First-principles data

Within r2SCAN with a full core hole, a hydroxyl's O at interstitial H (charge +1) in a-InGaZnO4 (remark: such values missed their lab check; a learned potential made the glass; some sites aren't minima in HSE06; some sites include a lasting rearrangement of the glass) is found to have an O K-edge XAS center-of-mass shift vs. the same atom with no defect (avg. of 66 sites) of 0.87 eV, a shift in the centre of gravity of the O K-edge absorption with respect to the same atom in the absence of the defect, minimum across 66 sites of 0.40 eV, an O K-edge XANES centroid shift vs. the same atom without the defect (max of 66 sites) of 1.43 eV and a 1σ spread in the O K-edge centroid shift across 66 sites of 0.19 eV.